compound, functional, remark, adsorption energy from the free atom (negative if bound) [eV]
a single Y adatom on graphene, r2SCAN+rVV10, this method missed its lab check on metal adatoms, -1.730